Q: What does r2SCAN+D3(BJ) give for Sc3In2N5 in I4/mmm (+1% biaxial strain in the (001) plane)?
A: The lowest optical phonon at the zone centre (negative if imaginary) is 111.4 cm⁻¹.